Within r2SCAN meta-GGA, monoclinic InWO4F (C2/m, monoclinic) is found to have an electron mass parallel to the b-axis of 1.7 m₀, a conduction-band effective mass at 15° from the normal to the (001) plane of 2.4 m₀ and a me* (15° from [100]) of 18 m₀.

Within r2SCAN meta-GGA, RbCuC2 (P4/mmm) is found to have an in-plane (ab) electron effective mass of 1.1 m₀ and an electron effective mass along [001] of 0.27 m₀.

monoclinic K4V2O5Se2 (C2/m, monoclinic) was studied in r2SCAN meta-GGA, where its me* (⊥ bc) equals 1.4 m₀, its electron mass parallel to the b-axis equals 2.4 m₀ and its electron effective mass along [001] equals 5.1 m₀.

AgCoTeO6 (Cc) was studied in r2SCAN+U, where its me* (27° from [100]) equals 1.9 m₀, its electron mass parallel to the b-axis equals 2.7 m₀ and its electron m* at 2° relative to [101] equals 3.2 m₀.

Within r2SCAN+U+rVV10, Tl2VHCl6 (P21/c) is found to have an electron effective mass along [101] of 2.3 m₀, an electron mass parallel to the b-axis of 42 m₀ and an electron m* at 19° relative to [10−1] of 50 m₀.

orthorhombic BaGeO3 (P212121, orthorhombic) was studied in r2SCAN meta-GGA, where its electron effective mass along [001] equals 0.42 m₀, its electron effective mass along a equals 0.43 m₀ and its electron mass parallel to the b-axis equals 0.46 m₀.

tetragonal ScNpZrO6 (P42nm, tetragonal) was studied in r2SCAN meta-GGA, where its in-plane (ab) electron effective mass equals 8.8 m₀ and its electron effective mass along [001] equals 2.5 m₀.

monoclinic Sr2Cr(CO3)F5 (P21/c, monoclinic) was studied in r2SCAN+U, where its electron effective mass at 12° from the c axis equals 23 m₀, its electron mass parallel to the b-axis equals 36 m₀ and its conduction-band effective mass 12° off the bc-plane normal equals 47 m₀.

monoclinic Rb2UO2S2 (C2/m, monoclinic) was studied in r2SCAN+rVV10, where its electron mass parallel to the b-axis equals 3.2 m₀.

Within r2SCAN+rVV10, rhombohedral Fr5Rb3H8 (R-3m, rhombohedral) is found to have an in-plane (ab) electron effective mass of 0.44 m₀ and an electron effective mass along [001] of 0.42 m₀.

Cu2FeSnSe4 (I-42m) was studied in r2SCAN meta-GGA, where its in-plane (ab) electron effective mass equals 0.49 m₀ and its electron effective mass along [001] equals 7.8 m₀.

tetragonal NaBa2AgO4 (P4/mmm, tetragonal) was studied in r2SCAN meta-GGA, where its in-plane (ab) electron effective mass equals 0.56 m₀ and its electron effective mass along [001] equals 8.9 m₀.

trigonal Cs2LaCeSe4 (P-3m1, trigonal) was studied in r2SCAN+rVV10, where its in-plane (ab) electron effective mass equals 5.7 m₀ and its electron effective mass along [001] equals 7.4 m₀.

Within r2SCAN+rVV10, triclinic C16H14ClNO4 (P-1, triclinic) is found to have an electron mass parallel to the b-axis of 2.9 m₀ and an electron m* at 24° relative to [111] of 38 m₀.

αII-VO(PO4) was studied in r2SCAN+rVV10, where its in-plane (ab) electron effective mass equals 4.6 m₀ and its electron effective mass along [001] equals 20 m₀.

Within r2SCAN+rVV10, monoclinic PbAlBrCl4 (C2/m, monoclinic) is found to have an electron mass parallel to the b-axis of 0.27 m₀ and an electron m* at 9° relative to [101] of 7.5 m₀.